{"formula": "SnAuTm", "sg": "F-43m, cubic", "case": "conduction-band electrons", "xc": "DFT-HSE06", "Seebeck coefficient S at T = 600 K and doping concentration 1e+18 cm⁻³ [uV/K]": -5, "Seebeck coefficient S at T = 600 K and doping concentration 1e+19 cm⁻³ [uV/K]": -94, "Seebeck coefficient S at T = 600 K and doping concentration 1e+20 cm⁻³ [uV/K]": -195, "Seebeck coefficient S at T = 600 K and doping concentration 1e+21 cm⁻³ [uV/K]": -61}
{"formula": "SnHgAg2Se4", "sg": "Pmn21, orthorhombic", "case": "p-type conduction", "xc": "r²SCAN with spin–orbit coupling", "remark": "The undoped crystal's own electrons and holes change the coefficient by 10 μV/K or more up to 10¹⁹ per cm³ at 300 K, up to 10²⁰ at 600 K and up to 10²⁰ at 900 K, and the second set's often at heavier doping and lower temperature too. Those values, of which some even have their sign reversed, hang on the gap, and on giving electrons and holes the same relaxation time. r2SCAN usually makes a gap too narrow. HSE06 gives these bands a gap of 0.41 eV", "Seebeck coefficient S at T = 600 K and doping concentration 1e+18 cm⁻³ [uV/K]": -48, "Seebeck coefficient S at T = 600 K and doping concentration 1e+19 cm⁻³ [uV/K]": 25, "Seebeck coefficient S at T = 600 K and doping concentration 1e+20 cm⁻³ [uV/K]": 159, "Seebeck coefficient S at T = 600 K and doping concentration 1e+21 cm⁻³ [uV/K]": 93}